| formula | symmetry | case | theory | remark | result |
|---|---|---|---|---|---|
| amorphous In-Ga-Zn oxide (In:Ga:Zn = 2:1:3) | - | O atom (neighbours Zn at 2.00 Å (which has 4 O), In at 2.07 Å (4 O), In at 2.28 Å (6 O), In at 2.37 Å (5 O); 3.18 Å from the defect) at an O vacancy with one H 2.9 Å away (charge 0; as H on metal; the missing O was bonded to 3 In; the metals nearest to the vacant site are In at 2.1 Å, In at 2.5 Å, In at 2.6 Å, Ga at 2.7 Å and Ga at 3.1 Å) | LAK on r2SCAN geometries | not checked against measurements; a learned potential made the glass; the structure isn't a minimum in HSE06; it may ionize in a larger cell; this form is never the stable one in HSE06 | ¹⁷O a_iso -75.3 MHz; ¹⁷O hyperfine coupling Axx (smallest-magnitude principal value) -66.3 MHz; principal ¹⁷O hyperfine coupling constant of intermediate magnitude -66.4 MHz; largest-magnitude principal component of the oxygen-17 hyperfine interaction -93.2 MHz |
| rutile SnO2 | - | Rh_{Sn}, μ_tot(q = 0) = 1 μB, μ_tot(q = -1) = 0 μB | HISS | such values missed their lab check | vertical PL energy, conduction band electron captured by the defect at q = 0 0.76 eV; Franck-Condon photoionization energy for electron release from charge -1 2.30 eV; vertical photoluminescence energy for hole capture at charge -1 1.75 eV; vertical optical transition energy for hole ionization at q = 0 3.29 eV |
| SiO2(101) (α-cristobalite, 4.9 single silanols/nm²) | - | band of the O-H stretch of weakly hydrogen-bonded OH bonded to Hf and Si (one mode per cell) at the reacting site after the step O-Hf(OMe)3* + H2S → O-Hf(OMe)2(SH)* + MeOH (earlier: Hf(OMe)4 monomer binds at O-H and loses OMe as MeOH), 1.6 nm² surface cell | PBEsol | not checked against measurements; the product may have lower forms; rough, from few k-points | infrared intensity per cell, sum of the two in-plane polarizations 390 km/mol |
| Ge segregated at the Σ3 (112)[1-10] symmetric tilt grain boundary in fcc Rh | - | solute swapped for a Rh atom 0.5 Å from the plane of the boundary, one per 0.71 nm² of boundary area | r2SCAN | this method missed its lab check | impurity segregation energy with respect to the substitutional position in bulk Rh (negative = attractive) -0.32 eV |
| perovskite BaTiO3 with 2 K at Ba sites and 2 Nb at Ti sites among 8 formula units | - | single SQS, zero stress, space group Cm, pseudocubic a ≤ b ≤ c | LDA | not checked against measurements; includes local shifts around the defects | mean polar displacement Δ_Ti along a 0.063 Å; mean Ti polar displacement ⟨ub⟩ 0.063 Å; average c-axis polar displacement of titanium atoms 0.123 Å |
| the reaction Ta(NH2)(HF)F4* → Ta(NH2)F4* + HF* on N-terminated ε-TaN(10-11) | - | - | rev-vdW-DF2 | this method missed its lab check; freeing the products takes more than this barrier; no saddle was found on the path; a reactant or product has no intact minimum | peak energy of the proposed reaction pathway with respect to the adsorbed reactant 0.01 eV |
| 3C-SiC | - | nearest-neighbor C_{Si}–H_{i} pair, 3C polytype, charge 0, spin 1/2, about C3v symmetry, nucleus: C with 4 Si at 1.88 to 1.89 Å, 4.37 Å from the atom with the most spin, mean of 3 alike | DD-PBE0 on HSE06 geometries | - | isotropic HFCC for ¹³C 24.0 MHz; axial component b of the carbon-13 hyperfine tensor (A∥ = a + 2b) 1.13 MHz; ∫(ρ↑ − ρ↓) dV over the atom's Voronoi cell 0.014 electrons |
| zinc interstitial in amorphous La2Si2O7 | - | defect charge +2, energetically preferred site of each cell, arithmetic mean over cells | r2SCAN | a learned potential made the glass | Bader charge on the Zn atom 1.34 e; total magnetization 0.0 μ_B |
| H-terminated Si(100)-(2×1) with one H per dimer atom | - | reaction Si-H* + TaF5 → Si-TaF4* + HF (ligand exchange on a hydrogen-ended surface), cell area 1.18 nm² | transition-state theory on RPBE//r2SCAN+rVV10 | not checked against measurements | log_10 r for barrier crossing from the gas phase (r in s⁻¹ per unoccupied site, p = 1 Torr, T = 100 °C) -25.2; log_10 r for barrier crossing from the gas phase (r in s⁻¹ per unoccupied site, p = 1 Torr, T = 200 °C) -19.5; log_10 r for barrier crossing from the gas phase (r in s⁻¹ per unoccupied site, p = 1 Torr, T = 300 °C) -15.8; log_10 r for barrier crossing from the gas phase (r in s⁻¹ per unoccupied site, p = 1 Torr, T = 400 °C) -13.2 |
| a-In–Ga–Zn–O with cation ratio In:Ga:Zn = 1:4:1 | - | O atom (bonded to 1 In and 2 Ga at 1.85 to 2.11 Å) (the higher in coupling of 2 such), defect-free, melt-quenched sample 7 | HSE06 on r2SCAN geometries | such values missed their lab check; a learned potential made the glass | ¹⁷O C_Q 5.84 MHz |
| Mo | Im-3m | ordered alloy with P on 1 of 16 Mo sites, neutral Mo15P cell of symmetry Pm-3m, in tension along [100], other stresses relaxed | r2SCAN | - | separation of the neighboring molybdenum atoms pulled apart most under tensile loading to 12.5% strain 3.554 Å; separation of the neighboring molybdenum atoms pulled apart most under tensile loading to 15% strain 3.659 Å |
| Al(CH3)2 adsorbed on the Al/Ni-terminated (110) surface of NiAl precovered with 1.2 iPr-amd per nm² | - | 1.64 nm² cell, iPr-amd: N,N'-diisopropylacetamidinate | rev-vdW-DF2 | this method missed its lab check on clean surfaces; the clean surface's cell may differ in width | change in adsorbate binding energy from the clean surface (positive = weakened, negative = strengthened) 0.05 eV |
| a regular As-As bond with added H near the interface of Al2O3 on As-terminated GaAs(001) | - | 1.0 Å into the GaAs from interface 1, the upper As-terminated (001) face of GaAs against Al2O3 | HISS | one site in one model; includes a wider rearrangement of the stack; not checked against measurements | E_bind(H) (relative to the isolated atom, εF at the VBM of GaAs, positive if exothermic) 2.07 eV |
| a-InGaZnO4 (6.9 OH/nm²) | - | surface Zn atom (bonded to 4 O; 2.6 Å below the adsorbate-free surface's top heavy atom) beside the adsorbed product of the step O-H* + O-AlCl2* → (O)2AlCl* + HCl (earlier: AlCl3 monomer binds at O-H and loses Cl as HCl), coverage = 0.86/nm2 | r2SCAN on r2SCAN+rVV10 geometries | one small patch, and a learned potential made the glass; the surface is metastable, as it has a lower form; the product may have lower forms | ground-state QTAIM charge of Zn 1.28 e; QTAIM charge of Zn in the presence of the core hole, including the hole's charge 1.88 e |
| zincblende BN | - | nearest-neighbor C_{B}–O_{N} pair, energetically preferred configuration in each charge state | HSE06 | a charge isn't stable at this strain; not checked against measurements | change in defect formation energy at -1.5% volumetric strain under hydrostatic deformation, charge state -1, Fermi level at the VBM 227 meV; change in defect formation energy at -2% biaxial strain in the (001) plane, most favorable orientation, charge state -1, Fermi level at the VBM -82 meV |
| hafnon (HfSiO4) | - | Sb_{Hf}, charge 0, spin 1/2, about D2d symmetry, nucleus: Si with 4 O at 1.62 to 1.63 Å, 3.63 Å from the atom with the most spin, mean of 4 alike | DD-PBE0 on HSE06 geometries | this charge is never the stable one; the isotropic part lacks core polarization | ²⁹Si a_iso -13.5 MHz; b(²⁹Si) (A∥ = a + 2b) -1.65 MHz |
| first transition state in the aqueous cleavage of the Si-O bond of Si(CH3)2-O in the ring Si(CH3)2O(SiH2O) (a cluster model of a low-k organosilicate) by water | - | 3 further explicit waters, in pure water, associative path; at this point: Si-O forms | ωB97M-V/SMD//B3LYP-D4 | - | Si–O(leaving group) Wiberg bond index 0.63; IAO atomic charge at the Si centre 1.68 e; q_IAO(leaving O) -1.05 e; WBI(Si–O, forming) 0.09 |
| an O vacancy near the interface of nitrided SiO2 on the polar faces of 4H-SiC | - | 0.4 Å into the amorphous SiO2 from interface 1, the Si face, (0001), of 4H-SiC against nitrided SiO2, total charge 0, reaction: Si-Si + HF → Si-F + H-Si | r2SCAN | one path at one site in one model; may include a change elsewhere in the stack; not checked against measurements | initial-state energy, EIS, with the lone neutral site and HF in the gas phase as the energy zero -0.27 eV; apparent reaction barrier measured from the isolated neutral site and gaseous HF 0.72 eV; final-state energy relative to the isolated neutral site and gas-phase HF -1.73 eV |
| fluorinated monoclinic HfO2(-111), with 18.3 F per nm² | - | one impact of a neutral 75 eV Ar atom, incident along the normal, aimed at a point 0.1 Å from the highest atom, which is F, on a line that passes 0.08 Å from F 1.8 Å above the top and 0.69 Å from Hf at the top, slab at 0 K, at the moment of the greatest force on the projectile | r2SCAN molecular dynamics | one trajectory, not a mean | force F exerted on the projectile 76.3 eV/Å; separation between the projectile and its nearest F neighbour 1.14 Å; projectile depth d below the host's uppermost atom (d < 0 above it) -2.56 Å; Ek(projectile) 27.44 eV |
| CH3CH2OH* → CH3CH2O* + H* on Ru(0001) precovered with 5.9 CH3/nm² | - | supercell area of 1.02 nm² | r2SCAN+rVV10//rev-vdW-DF2 | the same calculation in rev-vdW-DF2 missed its lab check on clean surfaces' barriers; it binds differently on the clean surface | transition-state destabilisation relative to the clean surface, both energies referenced to the gas (positive = less stable) 0.43 eV |
| a-In–Ga–Zn–O with cation ratio In:Ga:Zn = 2:3:1 | - | In atom (neighbours O at 2.06, 2.19, 2.21 and 2.39 Å; H at 1.77 Å; nearest metal Zn at 3.18 Å; 1.72 Å from the defect) at an O vacancy holding one H (charge +1; as H on metal; the missing O was bonded to 1 In, 1 Ga and 1 Zn; nearest metals In at 1.7 Å, Zn at 2.1 Å, Ga at 2.4 Å, In at 3.2 Å and In at 3.4 Å) | r2SCAN | not checked against measurements; a learned potential made the glass; includes a lasting rearrangement of the glass; without the cell's charged background, about 0.2 eV higher per unit of positive charge; with the core hole its sign may differ | In 1s binding energy shift without final-state effects, relative to the In average in the defect-free film 0.56 eV; initial-state chemical shift of the In 1s XPS binding energy from the same atom's defect-free value 0.17 eV |
| α-Al2O3 | - | nearest-neighbor Ga_{Al}–H_{i} pair, μ_tot(q = -2) = 1 μB, μ_tot(q = -3) = 0 μB, q = -3 in a metastable atomic configuration | HSE06 | the pair isn't bound at some charges; such barriers missed their lab check, and real ones can be far lower | Eb,n (classical, CC diagram, q = -2 before capture) 0.32 eV; non-radiative electron-capture barrier by Marcus theory, starting from charge state -2 0.31 eV |
| GaN | P63mc | Fe on Ga's site at the threading edge (a-type) dislocation, Burgers vector 1/3⟨11-20⟩, line along [0001], glide plane (1-100), core structure: 8 ring, one defect per 10.4 Å of line | HSE06 on r2SCAN geometries | the same calculation in r2SCAN missed its lab check in Si | Eb to the dislocation (Eb > 0 attractive), EF − E_VBM = 0.65 eV 0.69 eV; Eb to the dislocation (Eb > 0 attractive), EF − E_VBM = 2.84 eV 1.21 eV |
| Ti2AlN | P6_3/mmc | Ga_{Ti} | optB86b-vdW on r2SCAN geometries | not checked against measurements | solution energy of Ga relative to bulk Ga and bulk Ti 3.13 eV |